{"compound": "InGa2Te2", "space_group": "Cm", "method": "DFT (LDA)", "DOS within ~0.4 eV of EF [states/eV per atom]": 0.323, "mixing energy relative to In3Te2 and Ga3Te2 in the R-3m structure [meV/atom]": 4.069}
{"compound": "Fe5Ga", "space_group": "Cmmm", "method": "DFT-PBEsol", "volume [A^3/atom]": 11}